{"formula": "Al3BN2P2", "sg": "No. 115", "case": "+2.4% biaxial strain in (001), no Poisson relaxation", "xc": "GGA-PBEsol", "calculated bandgap energy [eV]": 0.49}
{"formula": "Al5PSb4", "sg": "No. 44", "xc": "GGA-PBEsol", "remark": "without LO-TO splitting", "ω_max(Γ) [cm^-1]": 403}
{"formula": "AuGaSSe", "sg": "I212121", "case": "on the lattice of AgGaSSe", "xc": "DFT-LDA", "calculated bandgap energy [eV]": 0.00}
{"formula": "CSi2Ge2", "sg": "No. 8", "xc": "PET-MAD-S 1.6 (machine-learned potential)", "polycrystalline shear modulus in the Voigt-Reuss-Hill approximation [GPa]": 71.85, "polycrystalline Young's modulus (Hill) [GPa]": 176.3, "νH": 0.227, "Vickers hardness (empirical model) [GPa]": 10.85, "vL (polycrystal) [km s⁻¹]": 6.918, "polycrystalline transverse sound velocity [km s⁻¹]": 4.113}
{"formula": "RhPt2Sn", "sg": "No. 123", "case": "uniaxial [110] strain of +2.4%, laterally clamped", "xc": "HSE06 hybrid DFT", "DOS near EF (about ±0.2 eV) [states/eV per atom]": 0.507, "average vF [10⁵ m/s]": 3.439, "E_strained − E_unstrained [meV/atom]": 9.372, "uniaxial tensile stress (negative in compression) [GPa]": 7.710}
{"formula": "PbGeSTe", "sg": "No. 8", "xc": "r2SCAN meta-GGA", "lowest ω_opt(Γ) (< 0 if imaginary) [cm^-1]": -45.83}
{"formula": "SrCa3Sb8", "sg": "No. 8", "xc": "HSE06 hybrid DFT", "volume per atom [A^3/atom]": 30.0}
{"formula": "VIr2Zn", "sg": "No. 123", "xc": "GGA-PBEsol", "DOS near EF (about ±0.2 eV) [states/eV per atom]": 0.751, "average vF [10⁵ m/s]": 5.016, "polycrystalline shear modulus in the Voigt-Reuss-Hill approximation [GPa]": 103.0, "polycrystalline Young's modulus (Hill) [GPa]": 272.0, "single-crystal elastic constant C11 [GPa]": 430.6, "single-crystal elastic constant C12 [GPa]": 128.8}
{"formula": "InGa2P3", "sg": "No. 25", "case": "keeping the InGa2As3 lattice", "xc": "revTPSS", "calculated lowest direct band-gap energy E_dir [eV]": 0.572}
{"formula": "TiPt5", "sg": "No. 65", "xc": "BEEF-vdW", "enthalpy of formation [eV/atom]": -0.59}
{"formula": "Li2ClI", "sg": "No. 122", "case": "biaxial ε∥ = +3%, (001) plane", "xc": "r2SCAN meta-GGA", "static k value": 5.2}
{"formula": "AgInAu2Sn2", "sg": "No. 160", "xc": "MACE-MPA-0 (machine-learned potential)", "bulk modulus B0 [GPa]": 59}
{"formula": "N2Te3O2", "sg": "No. 15", "xc": "HSE06+D3(BJ)", "volume per atom [A^3/atom]": 16.8}
{"formula": "GaAlN2", "sg": "No. 123", "case": "+2% biaxial strain in (100), no Poisson relaxation", "xc": "HSE06 hybrid DFT", "calculated bandgap energy [eV]": 2.17}
{"formula": "TiSi2C3", "sg": "No. 25", "xc": "r2SCAN meta-GGA", "crystal density [g/cm3]": 3.445, "avg. NN distance rNN [angstrom]": 1.914, "unit-cell edge length a [angstrom]": 3.146, "b-axis length [angstrom]": 9.503, "unit-cell parameter c [angstrom]": 4.517, "mean Ti-site bond distance (CN = 4) [angstrom]": 2.019}
{"formula": "NiPd3Co4", "sg": "No. 21", "xc": "PET-OMat-S (machine-learned potential)", "polycrystalline shear modulus in the Voigt-Reuss-Hill approximation [GPa]": 66.60, "polycrystalline Young's modulus (Hill) [GPa]": 173.7, "νH": 0.304, "vL (polycrystal) [km s⁻¹]": 4.855, "polycrystalline transverse sound velocity [km s⁻¹]": 2.576, "Debye temperature derived from elastic moduli [K]": 367.4}
{"formula": "TiTaPtAl3", "sg": "No. 38", "xc": "MACE-MPA-0 (machine-learned potential)", "bulk modulus B0 [GPa]": 162}
{"formula": "V6Mo3MnCr2", "sg": "No. 65", "case": "ε_[010] = +2.4%, uniaxial", "xc": "GGA-PBEsol", "lowest ω_opt(Γ) (< 0 if imaginary) [cm^-1]": 148.4}
{"formula": "Pb2CdSnTe4", "sg": "No. 99", "xc": "HSE06 hybrid DFT", "calculated bandgap energy [eV]": 0.00}
{"formula": "Cs3KLi2P2", "sg": "Pm", "xc": "r2SCAN meta-GGA", "lowest ω_opt(Γ) (< 0 if imaginary) [cm^-1]": 38.02, "average high-frequency dielectric constant": 5.471, "orientationally averaged refractive index in the long-wavelength limit": 2.339}
{"formula": "RbSnAlF6", "sg": "No. 1", "xc": "GAM", "remark": "doubtful: it includes the strain energy of another functional's geometry", "enthalpy of formation [eV/atom]": -2.95}
{"formula": "PoCl", "sg": "No. 12", "xc": "DFT-LDA", "remark": "doubtful: it relaxed to a cell whose proportions differ from the given one's by over 8%", "lowest ω_opt(Γ) (< 0 if imaginary) [cm^-1]": 36.06}
{"formula": "NaBaNb2O6", "sg": "P4/mmm", "xc": "GGA-PBEsol", "lowest ω_opt(Γ) (< 0 if imaginary) [cm^-1]": 55.97, "phonon-limited in-plane resistivity ρab at 300 K [μΩ·cm]": 14.08, "e-ph resistivity at 300 K (I ∥ c) [μΩ·cm]": 13.15, "electron-phonon coupling parameter": 0.192, "electronic mean free path at T = 300 K [nm]": 16.29}
{"formula": "MoRh6Ga", "sg": "No. 123", "xc": "GGA-PBEsol", "DOS near EF (about ±0.2 eV) [states/eV per atom]": 0.666, "polycrystalline shear modulus in the Voigt-Reuss-Hill approximation [GPa]": 139.8, "polycrystalline Young's modulus (Hill) [GPa]": 358.2, "single-crystal elastic constant C11 [GPa]": 491.6, "single-crystal elastic constant C12 [GPa]": 117.4, "single-crystal elastic constant C13 [GPa]": 205.1}
{"formula": "ZnHgTe2", "sg": "No. 156", "xc": "SevenNet-l3i5 (machine-learned potential)", "volume per atom [A^3/atom]": 33.2}
{"formula": "RbCu3SSe", "sg": "P3m1", "xc": "HSE06 hybrid DFT", "electron band mass [m₀]": 0.56}
{"formula": "TaNiSi4", "sg": "No. 166", "xc": "r2SCAN meta-GGA", "crystal density [g/cm3]": 6.616, "avg. NN distance rNN [angstrom]": 2.348, "unit-cell edge length a [angstrom]": 3.680, "unit-cell parameter c [angstrom]": 22.60, "mean Ta-site bond distance (CN = 8) [angstrom]": 2.644}
{"formula": "Sr2AuN", "sg": "R-3m", "xc": "PET-OMat-S (machine-learned potential)", "bulk modulus B0 [GPa]": 41}
{"formula": "Sr2CuSi", "sg": "No. 160", "xc": "HSE06 hybrid DFT", "lowest ω_opt(Γ) (< 0 if imaginary) [cm^-1]": 77.89}
{"formula": "In2AlN3", "sg": "No. 119", "case": "biaxial ε∥ = +0.75%, (001) plane", "xc": "GLLB-SC", "calculated bandgap energy [eV]": 1.32}
{"formula": "RhSn2", "sg": "Fm-3m", "xc": "vdW-DF2", "remark": "without LO-TO splitting", "ω_max(Γ) [cm^-1]": 120}
{"formula": "L12 Fe3Ge", "case": "ε_[111] = -3%, uniaxial", "xc": "DFT-LDA", "remark": "without LO-TO splitting", "ω_max(Γ) [cm^-1]": 311}